Calculated properties

1. ZrHfCl$_{4}$F$_{4}$ (P2, No. 3): DFT-LDA (remark: doubtful) hole mass (harmonic mean over directions) 1.361 m_e
2. Y2In (P63/mmc): DFT (PBE) density of states within about 0.2 eV of the Fermi level 1.305 states/eV per atom
3. Mo$_{3}$WO$_{12}$ (Pm, No. 6): rVV10 mean electron mass 0.96 m_e
4. Al$_{2}$NP (P$\bar{4}$m2, No. 115): DFT (PBEsol) volume 14.7 Å³/atom
5. SnAl7 (P4/mmm): PET-OMat-S (machine-learned potential) volume 18.1 Å³/atom
6. Ti8C5 (R-3m): DFT (PBEsol) lattice constant a 6.075 Å, lattice constant c 14.73 Å, density 4.689 g/cm³, mean distance to the nearest neighbour 2.097 Å, shortest distance from C to its first shell of neighbours 2.087 Å, longest distance from C to its first shell of neighbours 2.145 Å; vs experiment: a = 6.115, c = 14.9 Å (trigonal ordered)
7. ordered InGa0.5Al0.5O3 (P-6m2, hexagonal): DFT (PBE) (remark: doubtful) hole mass (harmonic mean over directions) 1.944 m_e
8. NbTi$_{3}$Hf$_{2}$N$_{6}$ (C2/m, No. 12), biaxial ε$_{∥}$ = +2%, (001) plane: r2SCAN meta-GGA density of states within about 0.4 eV of the Fermi level 0.423 states/eV per atom, energy relative to the unstrained cell 15.07 meV/atom, mean in-plane stress, positive in tension 11.44 GPa
9. TiTa$_{3}$C$_{4}$ (Pm$\bar{3}$m, No. 221): DFT (PBEsol) density of states within about 0.2 eV of the Fermi level 0.303 states/eV per atom
10. WMoS4 (R3m): PBE+D3(BJ) volume 17.3 Å³/atom
11. Ge$_{2}$Ti$_{2}$Te$_{5}$ (P$\bar{3}$m1, No. 164): DFT (PBE) (remark: doubtful: it includes the strain energy of another functional's geometry) energy of formation -0.33 eV/atom
12. AlGaO$_{3}$ (R32, No. 155), ordered R32 structure with 75% unlike-atom pairs: DFT (PBEsol) volume 9.1 Å³/atom
13. AgO (P4$_{2}$/mmc, No. 131): RPBE elastic Debye temperature 177.8 K
14. Ge$_{13}$Si (R3m, No. 160), biaxial ε$_{∥}$ = +1.5%, (10$\bar{1}$0) plane: r2SCAN meta-GGA calculated band gap 0.17 eV
15. VTiO$_{4}$ (I$\bar{4}$m2, No. 119), biaxial ε$_{∥}$ = +0.75%, (001) plane: DFT-LDA net moment 0.14 μB/atom
16. AlB$_{7}$N$_{8}$ (Cmm2, No. 35): DFT-LDA calculated smallest direct gap 3.833 eV